First-principles data

Within DFT (r2SCAN), P substituting for As in ScPd4As2 in P42/mnm (1 in 8) is found to have a near-Fermi-level density of states (DOS, window half-width ≈ 0.4 eV) of 0.540 states/eV per atom. Within hybrid DFT (HSE06), the (10-11) surface plane of ilmenite-type SnZnO3 (8.7 Å slab) is found to have an ionisation energy of 7.91 eV.